DFT results

BiSb3Pb4O14 (R-3m, no. 166) by PBE → mass per unit volume 8.258 g cm⁻³, mean distance to the closest neighbouring atom 2.238 Å, lattice parameter along the a axis 7.737 Å, c-axis length 18.93 Å, average distance from the Pb site to its 6 nearest neighbors 2.193 Å
ordered InSbP0.5As1.5 (Pmm2, no. 25) by PBEsol → mass per unit volume 6.607 g cm⁻³, mean distance to the closest neighbouring atom 2.737 Å, lattice parameter along the a axis 5.652 Å, lattice constant b 7.963 Å, c-axis length 4.070 Å, average distance from the Sb site to its 4 nearest neighbors 2.767 Å
TiZrN2 (P-6m2) by PBEsol → mass per unit volume 6.562 g cm⁻³, mean distance to the closest neighbouring atom 2.176 Å, lattice parameter along the a axis 3.048 Å, c-axis length 5.255 Å, average distance from the Ti site to its 6 nearest neighbors 2.156 Å
TiNbFe4 (F-43m, no. 216) by PBE → mass per unit volume 7.798 g cm⁻³, mean distance to the closest neighbouring atom 2.528 Å, lattice parameter along the a axis 6.769 Å, average distance from the Ti site to its 16 nearest neighbors 2.837 Å
ordered In0.5Al0.5P (P-4m2, no. 115) by PBEsol → mass per unit volume 3.717 g cm⁻³, mean distance to the closest neighbouring atom 2.420 Å, lattice parameter along the a axis 4.007 Å, c-axis length 5.668 Å, average distance from the In site to its 4 nearest neighbors 2.528 Å
Bh CoPt by PBEsol → mass per unit volume 16.06 g cm⁻³, mean distance to the closest neighbouring atom 2.616 Å, lattice parameter along the a axis 2.681 Å, c-axis length 4.218 Å, average distance from the Pt site to its 12 nearest neighbors 2.649 Å [measured: CoPt (P4/mmm): density = 15.5 g/cm³ (equiatomic permanent-magnet alloy)]
CrBN2 (P-6m2) by rVV10 → mass per unit volume 2.866 g cm⁻³, mean distance to the closest neighbouring atom 1.668 Å, lattice parameter along the a axis 2.889 Å, average distance from the Cr site to its 3 nearest neighbors 1.668 Å
MoNbSe4 (P-6m2, no. 187) by PBE+D3(BJ) → mass per unit volume 6.853 g cm⁻³, mean distance to the closest neighbouring atom 2.561 Å, lattice parameter along the a axis 3.349 Å, c-axis length 12.59 Å, average distance from the Nb site to its 6 nearest neighbors 2.580 Å
TaHf5C4Si2 (P-3m1, no. 164) by LDA → mass per unit volume 11.90 g cm⁻³, mean distance to the closest neighbouring atom 2.317 Å, lattice parameter along the a axis 3.220 Å, c-axis length 18.31 Å, average distance from the Hf site to its first coordination shell 2.243 Å
GaAl2NP2 (P3m1, no. 156) by PBE → mass per unit volume 3.193 g cm⁻³, mean distance to the closest neighbouring atom 2.171 Å, lattice parameter along the a axis 3.635 Å, c-axis length 9.075 Å, average distance from the P site to its 4 nearest neighbors 2.314 Å
NiCu2 (C2/m, no. 12) by PBE → mass per unit volume 8.904 g cm⁻³, mean distance to the closest neighbouring atom 2.516 Å, lattice parameter along the a axis 7.965 Å, lattice constant b 3.609 Å, c-axis length 5.059 Å, interaxial angle β in the conventional cell 107.6 deg
Pb2SbAuTe5 (P3m1) by rev-vdW-DF2 → mass per unit volume 8.158 g cm⁻³, mean distance to the closest neighbouring atom 3.065 Å, lattice parameter along the a axis 4.358 Å, c-axis length 16.97 Å, average distance from the Pb site to its 6 nearest neighbors 3.224 Å